Within r2SCAN on r2SCAN+rVV10 geometries, intact adsorbed HCl on pristine Rh(111) (coverage = 1.01/nm2) (remark: at best metastable, as a reacted form is lower) is found to have a WF after adsorption of 4.70 eV.
An O atom (bonded to 1 In and 2 Ga; 3.25 Å from the defect) at interstitial H (charge +1; as a hydroxyl; nearest metals Ga at 2.4 Å, In at 2.6 Å, In at 2.7 Å, In at 2.9 Å and In at 3.0 Å) in a-In–Ga–Zn–O with cation ratio In:Ga:Zn = 1:2:1 was studied in LAK on r2SCAN geometries (remark: such values missed their lab check; a learned potential made the glass), where its ¹⁷O quadrupolar coupling constant C_Q equals 4.10 MHz.
Within PBEsol (partly with r2SCAN force constants) + T-matrix and Boltzmann transport, the point defect Hf_{Ge} in zincblende GeSi (ordered configuration, 1×10²⁰ cm⁻³ neutral defects, Hf displaced from the lattice site on relaxation) (remark: the same calculation in r2SCAN missed its lab check; from a small supercell, whose images affect the defect strongly; the real, disordered material conducts heat much less well) is found to have a drop in κ_lat at T = 300 K of 73 % and an increase in thermal resistivity at 300 K of 24 m K/kW.
Within PBE0-D3(BJ)//ωB97X-D3(BJ), the Br-loss channel forming NiO⁻ in DEA to gaseous NiOBr (remark: not checked against measurements; a ground state's spin is unsure) is found to have an Eth (thermochemical, 0 K) of 1.66 eV.
Within r2SCAN+rVV10, two-layer GaS in parallel orientation (lower layer AbbA, upper layer BccB) (stacking read from the bottom up, capitals denote anions, perpendicular displacement field D/ε0, positive from bottom to top, ions clamped, steps taken as upper minus lower vacuum with the bare field's potential drop subtracted) (remark: not checked against measurements) is found to have a potential step at an applied field of -2 V/nm of -2492.6 mV, a potential step at an applied field of -1 V/nm of -1251.3 mV, a potential step at an applied field of -0.4 V/nm of -506.7 mV, a potential step at an applied field of 0 V/nm of -10.3 mV, a potential step at an applied field of 0.4 V/nm of 486.2 mV and a potential step at an applied field of 1 V/nm of 1230.7 mV.
Within DD-PBE0 on HSE06 geometries, the point defect P_{Al} in alpha-Al2O3 (R-3c) (charge -3, spin 1/2, about C1 symmetry, nucleus: Al with 6 O at 1.83 to 1.98 Å, 4.49 Å from the atom with the most spin) (remark: this charge is never the stable one) is found to have a quadrupole coupling constant CQ(²⁷Al) of -2.83 MHz and a net spin within the atom's Voronoi cell of 0.005 electrons.
Si-N bond breaking in silicon oxynitride (modeled by the cluster Si(OSiH3)2(NH2)-NHSiH3) by H2O with assistance from H3PO4 in aqueous solution (microsolvated by 3 extra waters, 1 mol/L etchant, associative route) was studied in LC-ωPBE-D3(BJ)/SMD//B3LYP-D4 (remark: this method missed its lab check; the change with temperature is unreliable; probably overstates the barrier, as another protonated group would leave first; ωB97M-V's Si-N barriers are far below those from measured etch rates), where its log10 k (Eyring, per bond, k in s⁻¹, 80 °C, 1 M etchant) equals 7.1 and its log10 k (Eyring, per bond, k in s⁻¹, 160 °C, 1 M etchant) equals 7.7.
COOH on Ni-terminated δ-Ni2Si(100), axes b < a < c was studied in optB88-vdW//rev-vdW-DF2 (remark: the same calculation in rev-vdW-DF2 missed its lab check), where its reaction energy to form it from the gases H2O, CH4 and H2 equals 1.17 eV.
Within rev-vdW-DF2, the reaction CCN* → C2* + N* on Al/Sc-terminated Al3Sc(111) (remark: this method missed its lab check; the surface itself rearranges) is found to have an Ea from the adsorbed reactant of 0.94 eV.
Within HSE06-D3(BJ)//r2SCAN+rVV10, the etch step (*O)3Si(OH) + HF(g) → (*O)2SiF(OH) + *OH (HF breaking the Si-O back bond, with a neighbouring group of the surface as the proton's relay) on amorphous SiO2 terminated with free OH groups at 1.4 per nm² (reacting Si initially has O nearest neighbors at 1.62, 1.64, 1.64 and 1.66 Å and loses its bond to the one at 1.64 Å, 1.45 nm² cell) (remark: one patch of a glass that a learned potential made; one site of one small amorphous model; other bonds change too; the product has a lower form; the surface is metastable, as it has a lower form) is found to have a calculated band gap of the thin slab with adsorbed products, including surface states of 6.76 eV.
Within RPBE//PBE0-D3(BJ), the gas-phase reaction Al(N(CH3)2)(CH3)2 → AlH(CH3)2 + CH3NCH2 (remark: the same calculation in ωB97M-V missed its lab check on main-group barriers; the saddle lies below the separated products) is found to have an activation enthalpy at 298 K (one step) of 142.1 kJ mol⁻¹.
A Ga atom (neighbours O at 1.81, 1.84, 1.86 and 1.89 Å; nearest metal Zn at 3.12 Å) in amorphous InGaZnO4 of low density (5.53 g/cm³) (defect-free, quenched sample 8) was studied in r2SCAN ΔSCF (remark: not checked against measurements; a learned potential made the glass), where its Ga 2p XPS binding energy shift vs. the mean over Ga atoms in the defect-free film equals 0.29 eV.
(benzene)(1,3-cyclohexadiene)ruthenium adsorbed on TiN(111), with a full layer of O in the places of the next N (molecular adsorption, coverage 1.08 nm⁻²) was studied in r2SCAN+rVV10 (remark: an idealized termination; a bond of the surface opens), where its energy cost of deforming the surface to its adsorbed geometry equals 1.62 eV, its deformation energy of the adsorbate equals 0.41 eV, its adsorbate-surface interaction energy relative to the deformed fragments equals -2.84 eV and its adsorption energy contribution from nonlocal vdW correlation equals -0.55 eV.
Within HSE06, the point defect Au_{i} in m-HfO2 (most stable configuration of each charge state) (remark: not checked against measurements) is found to have a minimum eigenvalue of the elastic dipole tensor P(q = +3), electron chemical potential at the VBM (positive for a defect that expands the host) of 12.0 eV, an elastic dipole tensor, middle principal component, q = +3, EF at VBM, positive if the defect expands the lattice of 21.9 eV and a largest principal value of the elastic dipole tensor in charge state +3 with the Fermi level at the VBM (positive for lattice expansion) of 24.1 eV.
Cu substituting for Sc at the coincidence interface of Al3Sc(111) with N-terminated TiN(111) (most stable site, one solute atom per 0.87 nm², matched at 1:4 surface cells, rotated by 0°, TiN strained by -3.4% and -3.4%) was studied in r2SCAN (remark: an idealized interface, with no sites tried inside the TiN), where its solute-to-nearest-Al distance for the Cu solute equals 2.60 Å, its solute-to-nearest-N distance for the Cu solute equals 3.50 Å, its net atomic charge of the Cu solute (Bader) equals -0.98 e and its Voronoi volume of the Cu solute equals 16.1 Å^3.
Within r2SCAN+rVV10, monoclinic (P21/c) ZrO2 with Ca on 3.12% of the cation sites and compensating vacancies on 1.56% of the O sites (clamped to the polar phase's (111) plane at +3% biaxial strain, in its own lowest orientation, one quasi-random Zr31CaO63 cell) (remark: not checked against measurements) is found to have an average low-frequency dielectric constant at constant strain of 21.1, an out-of-plane static permittivity at fixed strain, long axis about 55° and twofold axis about 55° from the film normal, with the normal inside the obtuse monoclinic angle of 21.6, an average high-frequency dielectric constant ε∞ of 4.94, a lowest principal static κ at fixed strain of 17.6, a middle principal static relative permittivity at fixed strain of 22.2 and a largest principal static εr at constant strain of 23.6.